Calculated properties

extra Co atom in amorphous SiO2 with one OH group per six Si, Fermi level at the middle of the band gap by r²SCAN+rVV10 on r²SCAN geometries (remark: not checked against measurements; the glass is a bond-switching model) → preferred charge state 0.00 e
single interstitial Al atom in a-GeSe2, Fermi level at the middle of the band gap by HSE06 on r²SCAN geometries (remark: not checked against measurements; a learned potential made the glass; the cell was lower at charge 0, which isn't counted; the guest binds to a flaw of the glass in some cells) → preferred charge state 1 e
an extra Y atom in organosilicate glass (SiCOH) with one methyl group to each Si, Fermi level at mid-gap by r2SCAN (remark: not checked against measurements; the glass is a bond-switching model; a higher charge may be more stable) → preferred charge state 1 e
an extra Y atom in hydrogenated amorphous carbon (a-C:H) with 36% H, Fermi level at mid-gap by HSE06 on r²SCAN geometries (remark: not checked against measurements; the glass is a bond-switching model; the cell was lower at charge 0, which isn't counted) → preferred charge state 1 e